According to LAK on r2SCAN geometries, an O atom (bonded to 1 In, 1 Ga and 1 Zn; 3.73 Å from the defect) at interstitial H (charge +1; as a hydroxyl; nearest metals Zn at 2.3 Å, Ga at 2.5 Å, In at 2.6 Å, Zn at 2.8 Å and In at 2.9 Å) in amorphous InGaZnO4 of low density (5.53 g/cm³) (remark: such values missed their lab check; a learned potential made the glass) has a C_Q (e²qQ/h) of ¹⁷O of 4.79 MHz.